First-principles data

monoclinic BiTeSe (C2/m, No. 12) by r2SCAN+rVV10 -> mean Bader basin volume (Bi) 25.8 Å³, mean Bader basin volume (Te) 36.3 Å³, mean Bader basin volume (Se) 31.1 Å³
Rb5GdO4 (Pmmn) by r2SCAN+rVV10 -> mean Bader basin volume (Rb) 27.5 Å³, mean Bader basin volume (Gd) 19.4 Å³, mean Bader basin volume (O) 21.4 Å³
orthorhombic U(PO4)Cl (Cmcm, No. 63) by r2SCAN+U -> mean Bader basin volume (U) 16.9 Å³, mean Bader basin volume (P) 2.8 Å³, mean Bader basin volume (O) 15.2 Å³, mean Bader basin volume (Cl) 28.0 Å³
monoclinic Ba6P3S (P21/c, No. 14) by r2SCAN+rVV10 -> mean Bader basin volume (Ba) 33.8 Å³, mean Bader basin volume (P) 45.6 Å³, mean Bader basin volume (S) 35.9 Å³
monoclinic Zr3Pd4Cu2 (C2/m, No. 12) by r²SCAN -> mean Bader basin volume (Zr) 13.3 Å³, mean Bader basin volume (Pd) 19.7 Å³, mean Bader basin volume (Cu) 15.2 Å³
double perovskite Eu2MgIrO6 by r²SCAN -> mean Bader basin volume (Eu) 15.2 Å³, mean Bader basin volume (Mg) 4.4 Å³, mean Bader basin volume (Ir) 11.3 Å³, mean Bader basin volume (O) 12.1 Å³
monoclinic Ta4Nb3W2 (C2/m, No. 12) by r²SCAN -> mean Bader basin volume (Ta) 17.6 Å³, mean Bader basin volume (Nb) 16.0 Å³, mean Bader basin volume (W) 19.4 Å³
monoclinic Hf4Ru2In5 (P2/m, No. 10) by r²SCAN -> mean Bader basin volume (Hf) 15.6 Å³, mean Bader basin volume (Ru) 21.2 Å³, mean Bader basin volume (In) 25.0 Å³
trigonal V2W3Cr4 (P-3m1, No. 164) by r²SCAN -> mean Bader basin volume (V) 10.3 Å³, mean Bader basin volume (W) 17.8 Å³, mean Bader basin volume (Cr) 11.8 Å³
hexagonal MnAu5 (P-62m, No. 189) by r²SCAN -> mean Bader basin volume (Mn) 11.2 Å³, mean Bader basin volume (Au) 18.5 Å³
Mg5RhIn2 (I4/mmm) by r²SCAN -> mean Bader basin volume (Mg) 7.4 Å³, mean Bader basin volume (Rh) 54.5 Å³, mean Bader basin volume (In) 33.7 Å³
AlTeS3 (P21/c) by r2SCAN+rVV10 -> mean Bader basin volume (Al) 5.1 Å³, mean Bader basin volume (Te) 26.9 Å³, mean Bader basin volume (S) 31.0 Å³
tetragonal Pt6CuGa2 (P42/mnm, No. 136) by r²SCAN -> mean Bader basin volume (Pt) 16.9 Å³, mean Bader basin volume (Cu) 9.7 Å³, mean Bader basin volume (Ga) 10.1 Å³
trigonal AlH4 (P-31m, No. 162) by r2SCAN+rVV10 -> mean Bader basin volume (Al) 4.3 Å³, mean Bader basin volume (H) 11.3 Å³
trigonal Cs3TlV2O8 (P-3m1, No. 164) by r²SCAN -> mean Bader basin volume (Cs) 33.4 Å³, mean Bader basin volume (Tl) 15.3 Å³, mean Bader basin volume (V) 7.4 Å³, mean Bader basin volume (O) 16.7 Å³
triclinic C12H8ClNO5S (P-1, No. 2) by r2SCAN+rVV10 -> mean Bader basin volume (C) 10.5 Å³, mean Bader basin volume (H) 6.1 Å³, mean Bader basin volume (O) 16.5 Å³, mean Bader basin volume (N) 6.7 Å³, mean Bader basin volume (S) 5.5 Å³, mean Bader basin volume (Cl) 29.2 Å³
trigonal Rb3BaZn2F9 (P-3m1, No. 164) by r²SCAN -> mean Bader basin volume (Rb) 24.9 Å³, mean Bader basin volume (Ba) 24.8 Å³, mean Bader basin volume (Zn) 8.7 Å³, mean Bader basin volume (F) 15.3 Å³
tetragonal CrCo2InC (P4/mmm, No. 123) by r²SCAN -> mean Bader basin volume (Cr) 10.2 Å³, mean Bader basin volume (Co) 11.5 Å³, mean Bader basin volume (In) 16.7 Å³, mean Bader basin volume (C) 9.2 Å³
Na2PaNpTe4 (P2/m) by r2SCAN+rVV10 -> mean Bader basin volume (Na) 10.0 Å³, mean Bader basin volume (Pa) 24.4 Å³, mean Bader basin volume (Np) 24.0 Å³, mean Bader basin volume (Te) 46.9 Å³
L12 LaPb3 (Pm-3m) by r²SCAN -> mean Bader basin volume (La) 24.6 Å³, mean Bader basin volume (Pb) 32.2 Å³
tetragonal ScAg3Au12 (P4/mmm, No. 123) by r²SCAN -> mean Bader basin volume (Sc) 10.1 Å³, mean Bader basin volume (Ag) 15.3 Å³, mean Bader basin volume (Au) 18.8 Å³
monoclinic RbLaPtO3 (C2/m, No. 12) by r²SCAN -> mean Bader basin volume (Rb) 24.6 Å³, mean Bader basin volume (La) 18.4 Å³, mean Bader basin volume (Pt) 19.4 Å³, mean Bader basin volume (O) 13.5 Å³
CdIrCl6 (C2) by r2SCAN+rVV10 -> mean Bader basin volume (Cd) 15.9 Å³, mean Bader basin volume (Ir) 14.0 Å³, mean Bader basin volume (Cl) 27.5 Å³
orthorhombic CaMg5Pt2 (Immm, No. 71) by r²SCAN -> mean Bader basin volume (Ca) 16.0 Å³, mean Bader basin volume (Mg) 9.9 Å³, mean Bader basin volume (Pt) 53.6 Å³
Ca2Pt2GaGe3 (Cm) by r²SCAN -> mean Bader basin volume (Ca) 13.1 Å³, mean Bader basin volume (Pt) 24.3 Å³, mean Bader basin volume (Ga) 17.7 Å³, mean Bader basin volume (Ge) 19.8 Å³
orthorhombic LaIrIn4 (Cmcm, No. 63) by r²SCAN -> mean Bader basin volume (La) 23.9 Å³, mean Bader basin volume (Ir) 25.0 Å³, mean Bader basin volume (In) 23.6 Å³
monoclinic PbSCl (C2/m, No. 12) by r2SCAN+rVV10 -> mean Bader basin volume (Pb) 24.8 Å³, mean Bader basin volume (S) 25.8 Å³, mean Bader basin volume (Cl) 31.0 Å³
rhombohedral Ca4AuInPb2 (R-3m, No. 166) by r²SCAN -> mean Bader basin volume (Ca) 15.2 Å³, mean Bader basin volume (Au) 37.8 Å³, mean Bader basin volume (In) 36.5 Å³, mean Bader basin volume (Pb) 43.9 Å³
triclinic C4H20MnN4O18V6 (P-1, No. 2) by r2SCAN+U+rVV10 -> mean Bader basin volume (N) 11.7 Å³, mean Bader basin volume (H) 3.6 Å³, mean Bader basin volume (Mn) 9.7 Å³, mean Bader basin volume (V) 7.7 Å³, mean Bader basin volume (C) 7.7 Å³, mean Bader basin volume (O) 16.9 Å³
orthorhombic Mg2PtO4 (Imma, No. 74) by r²SCAN -> mean Bader basin volume (Mg) 4.9 Å³, mean Bader basin volume (Pt) 12.6 Å³, mean Bader basin volume (O) 13.8 Å³
monoclinic CoZrBr6 (C2/c, No. 15) by r2SCAN+U+rVV10 -> mean Bader basin volume (Co) 11.5 Å³, mean Bader basin volume (Zr) 12.6 Å³, mean Bader basin volume (Br) 34.6 Å³
monoclinic CsAgYCl5 (C2/c, No. 15) by r2SCAN+rVV10 -> mean Bader basin volume (Cs) 37.9 Å³, mean Bader basin volume (Ag) 24.9 Å³, mean Bader basin volume (Y) 13.9 Å³, mean Bader basin volume (Cl) 34.0 Å³